| Crystal | Symmetry | System | Functional | Remark | Result |
|---|---|---|---|---|---|
| EuGe2 | P6/mmm | (0001) biaxial strain, ε_∥ = +3%, ε_⊥ = 0 | PET-OMat-S (machine-learned potential) | - | E_strain 15.84 meV/atom; average in-plane stress (tensile positive) 3.427 GPa |
| Sr3Ni2O5 | Immm | +1.2% isotropic strain within the (100) plane | rigid-ion Morse (force field) | doubtful: it relaxed to a cell whose proportions differ from the given one's by over 8% | E_strain 3.679 meV/atom; average in-plane stress (tensile positive) 3.279 GPa |
| MoSSe | - | sheet, under an in-plane biaxial strain of -1.5% | Stillinger-Weber (force field) | - | E_strain 5.738 meV/atom; mean in-plane 2D stress (positive = tensile) -2.124 N/m |
| Cd3Hg3S4Se2 | Cm | +1.6% uniaxial strain along [100] | DFT-PBEsol | - | E_strain 0.940 meV/atom; σ (uniaxial, tension positive) 0.736 GPa |
| Sr4RhSbO8 | C2/m | ε = +2.25% along [010], all other strain components zero | PET-MAD-S 1.6 (machine-learned potential) | - | E_strain 5.429 meV/atom; σ (uniaxial, tension positive) 5.204 GPa |
| In2AlN3 | P-3m1 | -2.4% uniaxial strain along [11-20] | MACE-MPA-0 (machine-learned potential) | - | E_strain 5.348 meV/atom; σ (uniaxial, tension positive) -6.350 GPa |
| YNbN2S | P-6m2 | uniaxial strain ε = -0.5% along [0001] | DFT-PBEsol | - | E_strain 0.235 meV/atom; σ (uniaxial, tension positive) -0.913 GPa |
| TaZn2 | P63/mmc | +2% isotropic strain within the (0001) plane | PET-MAD-S 1.6 (machine-learned potential) | - | E_strain 9.111 meV/atom; average in-plane stress (tensile positive) 4.974 GPa |
| MnNbSi2 | P21 | uniaxial strain ε = -0.8% along [010] | MACE-MPA-0 (machine-learned potential) | - | E_strain 0.700 meV/atom; σ (uniaxial, tension positive) -1.943 GPa |
| ordered Ga0.5Al0.5N | Pm | -1.2% isotropic strain within the (010) plane | PET-MAD-S 1.6 (machine-learned potential) | - | E_strain 3.912 meV/atom; average in-plane stress (tensile positive) -4.829 GPa |
| EuTa2O6 | P4/mmm | -1.6% isotropic strain within the (001) plane | PET-OMat-S (machine-learned potential) | - | E_strain 9.599 meV/atom; average in-plane stress (tensile positive) -6.967 GPa |
| ordered LiTa0.5Nb0.5O3 | C2 | uniaxial strain ε = -0.5% along [001] | DFT-PBEsol | - | E_strain 0.208 meV/atom; σ (uniaxial, tension positive) -0.539 GPa |
| MgSnSeTe | P4/mmm | uniaxial strain ε = -1.5% along [110] | DFT (LDA) | - | E_strain 1.948 meV/atom; σ (uniaxial, tension positive) -1.791 GPa |
| β-FeB | Pnma | -1.5% biaxial strain in the (001) plane | PET-OMat-S (machine-learned potential) | - | E_strain 5.109 meV/atom; average in-plane stress (tensile positive) -6.995 GPa |
| Si4Ge3C | P-43m | (001) biaxial strain, ε_∥ = +3%, ε_⊥ = 0 | DFT-PBE | doubtful: it includes the strain energy of another functional's geometry | E_strain -6.700 meV/atom |
| ordered Ga0.6Al0.4N | I-4m2 | ε = +2% along [100], all other strain components zero | DFT-PBE | - | E_strain 4.419 meV/atom; σ (uniaxial, tension positive) 6.768 GPa |